First-principles data

Hf5MoCu2 (I4/mmm) was studied in GGA-PBEsol, where its calculated band gap equals 0.00 eV. MgLa2CoO6 (R-3) (+1.6% uniaxial strain along [0001]) was studied in MS2, where its DOS within ~0.2 eV of E_F equals 0.557 states/eV per atom, its spin polarization P close to the Fermi level equals -99.87 % and its largest on-site spin moment equals 0.646 Bohr magnetons.